[r2SCAN+rVV10] NaGaBr2Cl2 (space group Fmm2): density = 3.11 g/cm3, atomization energy per atom = 3.07 eV atom⁻¹